DFT results

antiparallel bilayer of GaSe-type AlS on GaS with its upper layer shifted 5/12 of the cell's long diagonal from AbbA AccA stacking, sites lettered from the bottom, anions in capitals, strained to a common lattice, AbbA BaaB is at 1/3 | r²SCAN+rVV10 (remark: not checked against measurements) | E − E(AbbA BaaB): 7.03 meV per unit cell | vertical separation between the closest atomic planes of neighboring layers: 3.298 Å | potential step ΔV (upper minus lower vacuum): 18.9 mV
bilayer of GaSe-type GaInS2 (S-In-Ga-S from the bottom) on GaSe-type GaInS2 (S-Ga-In-S from the bottom) in AbbA CbbC stacking, stacking listed bottom to top, anions in uppercase | LDA (remark: not checked against measurements) | E − E(AbbA BaaB): 5.83 meV per unit cell | vertical separation between the closest atomic planes of neighboring layers: 2.864 Å | interlayer shear mode frequency in the rigid-layer approximation: 15.2 cm^-1 | rigid-layer breathing mode frequency: 26.3 cm^-1